Simulation summary

* wurtzite GaN, N self-interstitial, charge +1, spin 1, about Cs symmetry, nucleus: Ga with 4 N at 1.92 to 1.95 Å, 4.58 Å from the atom with the most spin, mean of 2 alike: HSE06 hybrid DFT quadrupole coupling eQVzz/h of ⁶⁹Ga -6.86 MHz, field-gradient asymmetry η 0.32, net spin on the atom (in its Voronoi cell) 0.003 electrons, net s spin on the atom (in its PAW sphere) 0.001 electrons, net p spin on the atom (in its PAW sphere) 0.002 electrons, net d spin on the atom (in its PAW sphere) 0.001 electrons